Simulation summary

At the r²SCAN level, SrHf(PO$_{4}$)$_{2}$ (C2/m, no. 12) (remark: without LO-TO splitting) shows a highest Γ-point phonon frequency of 1209 cm⁻¹.
According to HSE06 with spin-orbit coupling, B1 ThC has a smallest energy separation ΔE between E$_{F}$ and a Weyl or Dirac crossing with the HSE06 hybrid functional of 0.02 eV, a Weyl node separation (nodes closest to E$_{F}$, HSE06) of 0.00 Å⁻¹, a smallest band gap on a k-space sphere around the Weyl or Dirac node closest to the Fermi level (HSE06) of 0.164 eV and a log₁₀ of the HSE06 free-electron density n (cm⁻³) at 300 K of 21.0.
At the GGA-PBEsol level, Y$_{2}$MgSn (Fm$\bar{3}$m, no. 225) shows an atomic volume of 25.2 Å³ per atom.
According to r²SCAN+D4, GeSF$_{2}$ (I$\bar{4}$m2, no. 119) has an atomic volume of 17.3 Å³ per atom.
At the HSE level, KSrAs (P6$_{3}$/mmc, no. 194) shows an atomic volume of 30.2 Å³ per atom.
According to HSE, LiScMo$_{2}$O$_{8}$ (P$\bar{3}$m1, no. 164) has a calculated VBM–CBM gap of 5.21 eV.
According to GGA-PBEsol, NaPd (P-6m2) has a minimum eigenvalue of the electron-phonon resistivity tensor ρ$_{e}$-ph at 300 K of 4.25 uOhm cm, a maximum-to-minimum directional resistivity ratio of 1.17 and a resistivity of a square wire of width 8 nm at 300 K of 11.1 uOhm cm.
At the r²SCAN+D4 level, AlSbI$_{5}$ (C2, no. 5) shows a total magnetic moment per atom of 0.00 Bohr magnetons per atom.
According to r²SCAN+rVV10, LiMgCl$_{3}$ (C2/m, no. 12) has a crystallographic density D$_{x}$ of 2.28 g/cm³, an energy above the lowest-energy combination of other phases of 18 meV atom⁻¹ and a cohesive energy of the solid of 3.64 eV/atom.
According to r²SCAN, ThOS (P4/nmm) has an effective mass of electrons of 0.52 m₀.
At the r²SCAN level, G-phase Nb$_{6}$Ni$_{16}$Ge$_{7}$ (element: Ni) shows an average screening contribution to the Ni 2p3/2 shift of -0.22 eV.
At the r²SCAN+rVV10 level, LuI2Br (C2/m) shows an effective mass of electrons of 1.05 m₀.